Calculated properties

formula  system  theory  remark  core-level O 1s binding-energy shift (relative to its element's mean in the defect-free film, mean over 27 sites) [eV]  core-level O 1s binding-energy shift (relative to its element's mean in the defect-free film, lowest of 27 sites) [eV]  core-level O 1s binding-energy shift (relative to its element's mean in the defect-free film, highest of 27 sites) [eV]  scatter (1σ) of the core-level O 1s binding-energy shift (over 27 sites) [eV]  core-level O 1s binding-energy shift (relative to its element's mean in the defect-free film, mean over the 3 sites where it's bonded to 2 Ga and 2 Zn) [eV]  core-level O 1s binding-energy shift (relative to its element's mean in the defect-free film, mean over the 6 sites where it's bonded to 1 In, 1 Ga and 1 Zn) [eV]
InGaZnO4 (amorphous, quench rate = 3 K/ps)  O atom (of those within 4 Å) whose 1s level changes most at an O vacancy (charge 0)  HSE06 ΔSCF on r2SCAN geometries  not checked against measurements; a learned potential made the glass; some sites may ionize in a larger cell; some sites include a lasting rearrangement of the glass  -0.12  -0.81  1.01  0.48  0.53  -0.43